Simulation summary

formula	space group	case	functional	result
CoCu2Al2(110) surface	I4mm	slab thickness = 4.2 Å	HISS	average DOS within approximately ±0.2 eV of the Fermi level 0.244 states/eV per atom; spin polarization near the Fermi level 4.64 %; maximum local spin moment 1.877 μ_B
HfTi2O	-	(100) thin film, approximately 9 Å thick, indexed in the ordered unit cell, with Mo on the outermost Ti sites	DFT-HSE06	average DOS within approximately ±0.2 eV of the Fermi level 0.448 states/eV per atom
SrZn2Al5(100) surface	Immm	slab thickness = 10.4 Å	r2SCAN+D4	average DOS within approximately ±0.2 eV of the Fermi level 0.330 states/eV per atom
LiUN2	I4_1/amd	-	PBEsol+SOC	average DOS within approximately ±0.2 eV of the Fermi level 0.901 states/eV per atom; maximum local spin moment 0.771 μ_B; largest single-atom μ_orb (magnitude) 1.195 μ_B
IrPt2	P-3m1	-	DFT-PBEsol	average DOS within approximately ±0.2 eV of the Fermi level 1.490 states/eV per atom; mean carrier speed at the Fermi energy 4.002 10⁵ m/s
TiTaMo2(110) surface	Cmcm	slab thickness = 10.3 Å	r2SCAN+SOC	average DOS within approximately ±0.2 eV of the Fermi level 1.124 states/eV per atom
YCuSi	P-6m2	-	TM	average DOS within approximately ±0.2 eV of the Fermi level 0.567 states/eV per atom; mean carrier speed at the Fermi energy 4.521 10⁵ m/s
LaNiRuGe2(100) surface	I-4m2	slab thickness = 6.1 Å	DFT-r2SCAN	average DOS within approximately ±0.2 eV of the Fermi level 0.470 states/eV per atom